First-principles data

As measured, Pt3Sn (Pm-3m) has a = 4.01 Å (L1_2, 298 K). With DFT-r2SCAN, we obtain for L12 Pt3Sn (space group Pm-3m) a lattice constant a of 4.030 Å.

Calculations on a neutral F-site vacancy in YCuF6 (space group R-3) (32-atom supercell, referenced to the pure elements) with DFT-PBEsol yield a defect formation enthalpy ΔHf of 1.89 eV.

Calculations on a Zr substitutional (14-fold site) in Ti (space group P6/mmm) (1-in-36 replacement) with BEEF-vdW (remark: doubtful: it includes the strain energy of another functional's geometry) yield a substitution energy of 0.25 eV.

With DFT-PBEsol, we obtain for Zn substituting for Al (site 4 of 4) in InGa3Al4N8 (space group P3m1) (1-in-12 replacement) a substitution energy of 4.20 eV.

Calculations on Sr6Rh2Ag (space group P-31m) with WC yield a near-Fermi-level density of states (DOS, window half-width ≈ 0.4 eV) of 0.576 states/eV per atom.

Calculations on the (010) surface plane of MoSi3C4 (space group Cm) (6.1 Å thick film) with DFT-r2SCAN yield a near-Fermi-level density of states (DOS, window half-width ≈ 0.2 eV) of 0.303 states/eV per atom.

Experimentally, BaSiF6 (R-3m) has a formation enthalpy of -2894 kJ/mol (298 K). Calculations on BaSiF6 (space group R-3m) with PET-MAD-S 1.6 (machine-learned potential) yield an enthalpy of formation of -3.86 eV per atom.

Calculations on P substituting for Se (site 1 of 3) in Nb2Mo2S5Se3 (space group P1) (1-in-6 replacement) with r2SCAN+D3(BJ) yield a near-Fermi-level density of states (DOS, window half-width ≈ 0.4 eV) of 0.518 states/eV per atom.

Calculations on Cd2STe (space group Cm) with Stillinger-Weber (force field) yield a V/N of 29.1 Å³ per atom.

With DFT-PBEsol, we obtain for the (110) surface plane of Mg4La2AuAg (space group Amm2) (9.9 Å thick film) a near-Fermi-level density of states (DOS, window half-width ≈ 0.2 eV) of 0.792 states/eV per atom.

With DFT-r2SCAN, we obtain for the (11-20) surface plane of Pt2Ga2Al (space group P-3m1) (12.7 Å thick film) an E_surf of 1.27 J/m^2.

Calculations on the (100) surface plane of Cu2InAlTe4 (space group I-4) (15.2 Å thick film) with DFT-PBEsol yield an E_surf of 0.58 J/m^2.

With DFT-HSE06, we obtain for the (0001) surface of CrPt3 (space group P63/mmc) (4.5 Å film) (remark: doubtful: the cells may be in different spin or electronic states, so their differences needn't come from the stated change) a near-Fermi-level density of states (DOS, window half-width ≈ 0.2 eV) of 0.507 states/eV per atom, a spin polarization around the Fermi energy of 24.35 % and a highest spin moment of any atom of 3.712 Bohr magnetons.

With DFT-HSE06, we obtain for Ba substituting for Cs in CsGdS2 (space group R-3m) (1 in 7) (remark: doubtful) a net spin magnetization integrated over the cell of 49.25 Bohr magnetons and a highest spin moment of any atom of 6.876 Bohr magnetons.

With DFT-HSE06, we obtain for Sr6ZrO8 (space group Fm-3m) a V/N of 17.4 Å³ per atom.

Calculations on a neutral Cr-on-Sc antisite defect in ScIn2CrS6 (space group R3) (40 atoms per supercell) with DFT-PBEsol yield a net spin magnetization integrated over the cell of 15 Bohr magnetons and a highest spin moment of any atom of 2.789 Bohr magnetons.